Simulation summary

Ba<sub>2</sub>O<sub>2</sub>Se<sub>2</sub>Zr (space group I4/mmm, tetragonal) | DD-RSH-CAM+SOC | computed band gap: 2.9 eV
Co<sub>5</sub>MnPt<sub>4</sub> (space group P4/m, tetragonal) | DFT (PBEsol) | computed band gap: 0.0 eV